{"compound": "monoclinic SnZnS2", "space_group": "Cm", "system": "freestanding sheet, 1L nanosheet", "method": "rev-vdW-DF2", "remark": "doubtful: it includes the strain energy of another functional's geometry", "ΔHf [eV/atom]": -0.44}
{"compound": "monoclinic HfVO4", "space_group": "P2/c", "method": "GGA-PBEsol", "softest optical mode frequency at q = 0 (negative if unstable) [cm-1]": 110.6}
{"compound": "MgCdO2", "space_group": "Pmmn", "system": "(010) surface, 9.0 Å film", "method": "MS0", "E_vac − E_CBM [eV]": 3.31}
{"compound": "rhombohedral MgCd3ZnTe5", "space_group": "R3m", "system": "(11-20) slab, 4.5-Å-thick slab", "method": "GGA-PBEsol", "calculated direct gap Eg,dir [eV]": 2.193}
{"compound": "monoclinic Cd4Zn4Se7Te", "space_group": "Pm", "system": "neutral Te(Cd) (site 2 of 4), simulation box of 32 atoms", "method": "LDA", "calculated E_gap (HOMO-LUMO) [eV]": 0.000}
{"compound": "orthorhombic Sc2ZnN", "space_group": "Cmcm", "system": "(001) slab, 4.4-Å-thick slab", "method": "r2SCAN+D3(BJ)", "calculated E_gap [eV]": 0.00}
{"compound": "SrAg7Zn5", "space_group": "C2", "system": "Ga substituting for Zn (next to 6 Ag and 4 Zn), 1 in 10", "method": "r²SCAN", "density of electronic states g(E) within roughly 0.4 eV on either side of the Fermi level [states/eV per atom]": 0.318}
{"compound": "tetragonal Ga2GeSe", "space_group": "I-42d", "system": "(110) slab, 10.1-Å-thick slab", "method": "vdW-DF-cx", "ionization energy [eV]": 4.76}
{"compound": "tetragonal MgLaGa2Al", "space_group": "I-4m2", "system": "neutral Mg(Ga), simulation box of 25 atoms", "method": "r2SCAN+SOC", "density of electronic states g(E) within roughly 0.4 eV on either side of the Fermi level [states/eV per atom]": 0.370}
{"compound": "tetragonal perovskite strontium stannate", "method": "MACE-MPA-0 (machine-learned potential)", "ΔHf [eV/atom]": -2.38}
{"compound": "Hf3NbAl2C2", "space_group": "P3m1", "system": "neutral C interstitial, 32-atom cell", "method": "rev-vdW-DF2", "density of electronic states g(E) within roughly 0.4 eV on either side of the Fermi level [states/eV per atom]": 0.372}
{"compound": "hexagonal Mg2PdAl", "space_group": "P6_3/mmc", "method": "rev-vdW-DF2", "remark": "doubtful: it includes the strain energy of another functional's geometry", "ΔHf [eV/atom]": -0.49}